Calculated properties

[r2SCAN meta-GGA] Mg3IrO6 (Ia-3): density = 5.63 g/cm³, cohesive energy = 4.98 eV/atom
[r²SCAN+rVV10] Al2GeSiTe6 (P-1): density = 5.23 g/cm³, energy above competing phases = -3 meV/atom, cohesive energy = 3.45 eV/atom
[r²SCAN+rVV10] MgPdBi2 (No. 38): density = 9.83 g/cm³, energy above competing phases = 160 meV/atom, cohesive energy = 3.05 eV/atom, states at Fermi level = 0.51 per eV per atom
[r²SCAN+rVV10] gallium antimonate (No. 18): density = 6.72 g/cm³, cohesive energy = 4.73 eV/atom [experiment: GaSbO4 (tetragonal, P42/mnm): density 6.57 g/cm³ (powder, from lattice parameters, X-ray density)]
[r2SCAN meta-GGA] TaCrC (No. 123): density = 11.36 g/cm³, energy above competing phases = 50 meV/atom, cohesive energy = 6.76 eV/atom, states at Fermi level = 0.17 per eV per atom
[r2SCAN meta-GGA] Sr3La2Sb4 (No. 92): density = 5.39 g/cm³, energy above competing phases = 32 meV/atom, cohesive energy = 3.97 eV/atom
[r2SCAN meta-GGA] Li6O2(O2) (P21/c): density = 2.12 g/cm³, energy above competing phases = 33 meV/atom, cohesive energy = 3.85 eV/atom
[r2SCAN meta-GGA] BaNi3Se4 (No. 14): density = 5.99 g/cm³, energy above competing phases = 36 meV/atom, cohesive energy = 4.09 eV/atom, states at Fermi level = 0.46 per eV per atom
[r²SCAN+U] TiVO3 (No. 161): density = 4.69 g/cm³, energy above competing phases = 16 meV/atom
[r²SCAN+rVV10] TiCu4As2P2 (No. 10): density = 6.02 g/cm³, energy above competing phases = 126 meV/atom, cohesive energy = 4.06 eV/atom, states at Fermi level = 0.41 per eV per atom
[r²SCAN+U] MgPdV2O6 (No. 38): density = 3.69 g/cm³, energy above competing phases = 184 meV/atom
[r²SCAN+U] LiFe2TcO6 (No. 1): density = 5.08 g/cm³, energy above competing phases = 73 meV/atom
[r2SCAN meta-GGA] BaZnSnSe4 (No. 9): density = 4.88 g/cm³, energy above competing phases = 7 meV/atom, cohesive energy = 3.54 eV/atom [experiment: BaZnSnSe4 (orthorhombic): density 5.081 g/cm³ (calculated from X-ray cell)]
[r2SCAN meta-GGA] GaAl4N5 (No. 9): density = 3.88 g/cm³, energy above competing phases = 3 meV/atom, cohesive energy = 5.55 eV/atom
[r2SCAN meta-GGA] KSr7Ti5V3N16 (P4mm): density = 4.62 g/cm³, cohesive energy = 5.42 eV/atom, states at Fermi level = 0.06 per eV per atom
[r²SCAN+rVV10] zinc-blende AlP (F-43m): density = 2.35 g/cm³, energy above competing phases = -561 meV/atom, cohesive energy = 4.37 eV/atom [experiment: density 2.38 g/cm³ (298 K), cohesive energy 4.21 eV per atom (zincblende)]
[r2SCAN meta-GGA] SrCrTiO6 (No. 2): density = 3.95 g/cm³, energy above competing phases = 44 meV/atom, cohesive energy = 5.77 eV/atom
[r2SCAN meta-GGA] Au7Sn2C (No. 2): density = 13.96 g/cm³, energy above competing phases = 38 meV/atom, cohesive energy = 3.82 eV/atom, states at Fermi level = 0.28 per eV per atom
[r²SCAN+U] Lu2VO5 (Cmcm): density = 8.06 g/cm³, energy above competing phases = 146 meV/atom
[r2SCAN meta-GGA] Sr3Tc4O12 (No. 229): density = 5.90 g/cm³, energy above competing phases = 34 meV/atom, cohesive energy = 5.62 eV/atom, states at Fermi level = 0.44 per eV per atom
[r²SCAN+rVV10] V2FeCo (No. 225): density = 7.58 g/cm³, energy above competing phases = 114 meV/atom, cohesive energy = 5.00 eV/atom, states at Fermi level = 0.87 per eV per atom
[r2SCAN meta-GGA] Ga2SiN3 (No. 31): density = 4.99 g/cm³, energy above competing phases = 121 meV/atom, cohesive energy = 4.86 eV/atom
[r²SCAN+rVV10] InAlSnO5 (No. 10): density = 5.72 g/cm³, energy above competing phases = 53 meV/atom, cohesive energy = 5.34 eV/atom
[r2SCAN meta-GGA] KBa2RuNb2O9 (No. 194): density = 6.17 g/cm³, energy above competing phases = 3 meV/atom, cohesive energy = 6.03 eV/atom, states at Fermi level = 0.07 per eV per atom
[r2SCAN meta-GGA] GeSiH2 (P213): density = 2.70 g/cm³, energy above competing phases = 98 meV/atom, cohesive energy = 3.21 eV/atom
[r2SCAN meta-GGA] ScRh3O6 (No. 13), no spin: density = 6.89 g/cm³, cohesive energy = 5.36 eV/atom
[r2SCAN meta-GGA] Ta4Si (Fmmm): density = 14.65 g/cm³, energy above competing phases = 88 meV/atom, cohesive energy = 7.60 eV/atom, states at Fermi level = 0.63 per eV per atom
[r2SCAN meta-GGA] yttrium hexaboride (No. 221): density = 3.73 g/cm³, energy above competing phases = 13 meV/atom, cohesive energy = 6.36 eV/atom, states at Fermi level = 0.11 per eV per atom [experiment: density 3.72 g/cm³ (288 K)]
[r²SCAN+rVV10] BAsF6 (No. 1): density = 3.13 g/cm³, energy above competing phases = 22 meV/atom, cohesive energy = 4.47 eV/atom
[r2SCAN meta-GGA] TlRuO4 (P1): density = 7.97 g/cm³, energy above competing phases = 38 meV/atom, cohesive energy = 4.21 eV/atom, states at Fermi level = 0.10 per eV per atom
[r2SCAN meta-GGA] Fe4Ni3PtSi16 (No. 115): density = 5.52 g/cm³, energy above competing phases = 40 meV/atom, cohesive energy = 5.00 eV/atom, states at Fermi level = 0.35 per eV per atom
[r2SCAN meta-GGA] ZnGeSiO5 (No. 2): density = 4.95 g/cm³, energy above competing phases = 49 meV/atom, cohesive energy = 5.22 eV/atom